{"compound": "AgCuLi₂O₄", "space_group": "Pmm2, no. 25", "method": "OFR2", "V/N [Å³ per atom]": 11}
{"compound": "BaMo3Te3", "space_group": "P63/m", "system": "(0001) surface, 11.4 Å film", "method": "GGA-PBEsol", "work function φ [eV]": 3.3}